PBEsol predicts that Mn2NiAu3 (Cmmm) has a density of states N(E) averaged over approximately EF ± 0.4 eV of 0.600 states/eV per atom and a maximum spin magnetic moment on a single atom of 3.773 Bohr magnetons.